compound & symmetry & system & functional & remark & ionization energy [eV] & experimental value \\
\hline
Ba3Zn6Si4TeO20 (010) surface & C2/m & Zn-terminated, with 2 O beneath, from the bulk band edges & HSE06 & - & 6.29 & - \\
MnMoTeO6 (013) surface & P21212 & terminated by half a layer of O, with half a layer of Te, O (out of MnO2), half a layer of O, Mo, half a layer of O, half a layer of O, half a layer of O, MnO (out of MnO2), half a layer of Te, MnO2, half a layer of O and Mo beneath, from the bulk band edges & r2SCAN+U+rVV10 & - & 6.15 & - \\
gamma-tantalum oxynitride (100) surface & - & N-terminated, with Ta beneath, from the bulk band edges & HSE06 & - & 7.59 & - \\
SrSc2O4 (strontium scandate) & Cmcm & (130) facet, SrO-terminated, with 2 O beneath, from the bulk band edges & HSE06 & - & 5.47 & - \\
BaUO4 (barium uranate) & Pbcm & (010) facet, terminated by half a layer of O, with Ba beneath, from the bulk band edges & r2SCAN & - & 4.99 & - \\
BaZn2V2O8 (0001) surface & P-3 & terminated by half a layer of Ba, with 3 O beneath, from the bulk band edges & r2SCAN & - & 5.27 & - \\
C16H20Cl2FeMnN6O2 (010) surface & P-1 & H-terminated, with N beneath, from the bulk band edges & r2SCAN+rVV10 & - & 4.84 & - \\
Sr5W3O14 (001) surface & Cc & Sr-terminated, with Sr and O beneath, from the bulk band edges & r2SCAN & - & 3.88 & - \\
CuMnCrO4 (001) surface & Imma & Cu-terminated, with 2 O beneath, from the bulk band edges & r2SCAN & - & 4.35 & - \\
Ca2ScTaO6 & P21/m & (10-1) surface, ending in CaO2 over Ca, from the bulk band edges & HSE06 & - & 6.06 & - \\
MgTe (magnesium telluride) & F-43m & (110) facet, MgTe-terminated, with MgTe beneath, from the bulk band edges & HSE06 & - & 6.37 & - \\
AgBiCr4O14 (100) surface & I4 & O-terminated, with O, half a layer of O and Cr beneath, from the bulk band edges & HSE06 & - & 9.21 & - \\
C17H9Cl2NO3Pb (11-1) surface & P-1 & terminated by H (out of C2HCl), with C, 2 H, 2 C, 2 C, OH, C2Cl (out of C2HCl) and Cl beneath, from the bulk band edges & r2SCAN+rVV10 & - & 6.01 & - \\
CaNi2O3(O2) & Pmmn & (011) facet, O-terminated, with Ni (out of NiO), O and NiO beneath, from the bulk band edges & HSE06 & - & 6.50 & - \\
Ag5VS4F2 (010) surface & Amm2 & Ag2F-terminated, with S beneath, from the bulk band edges & HSE06 & - & 6.23 & - \\
wurtzite InP & P63mc & (11-20) surface, ending in InP over InP, from the bulk band edges & HSE06 & - & 5.49 & InP (phase not stated): ionisation energy 5.69 eV (photothreshold) \\
LaSi2P6 & Cmc21 & (110) surface, ending in P over 2 P, from the bulk band edges & r2SCAN & - & 5.09 & - \\
LiYSiO4 (12-1) surface & P21/c & Li-terminated, with O, O, 2 O, 2 O, O, O and LiY2Si2 beneath, from the bulk band edges & r2SCAN & - & 6.82 & - \\
scheelite-type rubidium perrhenate (101) surface & - & Rb-terminated, with O beneath, from the bulk band edges & HSE06 & - & 7.62 & - \\
K3BP2 (001) surface & C2/c & K-terminated, with P beneath, from the bulk band edges & HSE06 & - & 2.63 & - \\
K2Na(CO3)(HCO3)·2H2O (001) surface & Pnma & H-terminated, with 2 O beneath, from the bulk band edges & r2SCAN+rVV10 & - & 6.41 & - \\
SnP4O11 (010) surface & Cmce & Sn-terminated, with 2 O beneath, from the bulk band edges & HSE06 & - & 7.56 & - \\
BaAu2SiSe4 (001) surface & I222 & Au-terminated, with 2 Se beneath, from the bulk band edges & r2SCAN+rVV10 & - & 4.89 & - \\
ZnAlON (010) surface & Pmc21 & Zn-terminated, with N beneath, from the bulk band edges & HSE06 & - & 6.70 & - \\
KY2CuS4 (001) surface & Cmcm & KCuS-terminated, with S beneath, from the bulk band edges & HSE06 & - & 5.00 & - \\
Ca6Te5Se (10-1) surface & C2/m & Ca-terminated, with Ca4Te5Se beneath, from the bulk band edges & HSE06 & - & 4.92 & - \\
Ba2H3Br & P-3m1 & (10-10) surface, ending in half a plane of HBr over BaH, from the bulk band edges & r2SCAN & - & 4.46 & - \\
LaCuMnSe3 (001) surface & P21/m & Se-terminated, with MnSe beneath, from the bulk band edges & r2SCAN & - & 5.27 & - \\
AlNbO4 (aluminum niobate) & P2/c & (111) facet, O-terminated, with O and O beneath, from the bulk band edges & r2SCAN & - & 7.66 & - \\
Rb2Mn3O4 (010) surface & C2/c & terminated by 2 Rb (out of Rb2Mn2O2), with 2 O, Mn2O2 (out of Rb2Mn2O2) and Mn beneath, from the bulk band edges & r2SCAN+U & The ionisation energy lies outside the usual range, so it may be wrong & 1.41 & - \\
La(SO4)Cl & P21/c & (010) surface, ending in La over O, from the bulk band edges & HSE06 & - & 7.23 & - \\
double perovskite NiMnSc2O6 (111) surface & - & terminated by 3 O, with 2 O beneath, from the bulk band edges & r2SCAN+U & - & 6.73 & - \\